First-principles data

Compound  Space group  System  Theory  Volume [Å³ per atom]
Sn2CdPb2S5  R-3m  +1.5% biaxial strain parallel to (0001)  PET-MAD-S 1.6 (machine-learned potential)  24.9